DFT results

We ran rev-vdW-DF2 on the reaction Rh(acac)(cod)* + O* → Rh(cyclo[CH2CH2CHCHCH2CHCHCH])(acac)* + OH* on Rh(111) precovered with 5.1 O per nm² (1.57 nm² cell, acac: acetylacetonate, cod: 1,5-cyclooctadiene) (remark: this method missed its lab check on clean surfaces' barriers; the clean surface's cell may differ in width; it binds differently on the clean surface) and found that its E_TS(covered) − E_TS(clean), both relative to the gas phase is 0.91 eV.